r²SCAN+rVV10 predicts that the (11-2) double perovskite Ca₂MgTeO₆ surface has an E_surf of 1.7 J m-2.

r2SCAN gives Cu₃Ga in P6₃/mmc a shear modulus G of 52 GPa and a Young's modulus E of 139 GPa.

r²SCAN+rVV10 gives the (20-1) Sc₂V₂C₃ surface in C2/m an E_surf of 2.6 J m-2.

HSE06 gives In5As3Se3 in Cm a calculated energy gap of 1.0 eV.